| compound | space group | theory | formation energy [eV atom⁻¹] |
|---|---|---|---|
| ZrPt2Zn | Pmmn | r2SCAN | -0.98 |
| tetragonal Ag4Au4Sn | I4/mmm | r2SCAN | -0.05 |
| KAlTe2 | C2/c | r2SCAN+rVV10 | -0.94 |
| monoclinic NiZr2Te4 | Cm | r2SCAN+rVV10 | -0.89 |
| orthorhombic Cs2BaZnBi2 | Pmc21 | r2SCAN+rVV10 | -0.65 |
| orthorhombic BaGe2O2N2 | Pbcn | r2SCAN | -1.44 |
| cubic NdNi4Cd | F-43m | r2SCAN | -0.25 |
| PdPt9Sb2 | P4/mmm | r2SCAN | -0.14 |
| cubic CaCu3Cr2Sb2O12 | Pn-3 | r2SCAN+U | -1.81 |
| KCaCuH4 | P21/m | r2SCAN | -0.42 |
| monoclinic MgSnSb | Cm | r2SCAN+rVV10 | -0.20 |
| rhombohedral KErO2 | R-3m | r2SCAN | -3.08 |
| hexagonal Nb2Fe3Sn | P63/mmc | r2SCAN | -0.05 |
| CsRb3Tl2Br6 | C2/m | r2SCAN+rVV10 | -1.62 |
| monoclinic Ba2CePaSb4 | P2/m | r2SCAN+rVV10 | -1.14 |
| monoclinic Ba6TlSb2I3 | C2/m | r2SCAN+rVV10 | -1.44 |
| tetragonal SrCrCoP2 | I-4m2 | r2SCAN | -0.83 |
| monoclinic C16H18ClNO3 | P21 | r2SCAN+rVV10 | -0.24 |
| NaMgBr2Cl | Cmcm | r2SCAN | -1.85 |
| Y2PtAu | P21/m | r2SCAN | -1.16 |
| orthorhombic Mg6ZrBi | Amm2 | r2SCAN | -0.05 |
| orthorhombic LiNiNp2S5 | Cmc21 | r2SCAN | -1.56 |
| SrPdGa6 | P4/mmm | r2SCAN | -0.49 |
| tetragonal K3Mg2H7 | I4/mmm | r2SCAN | -0.35 |